First-principles data

Ba3Zr2S4Te3 in I4mm was studied in LAK, where its computed E_gap equals 0.00 eV.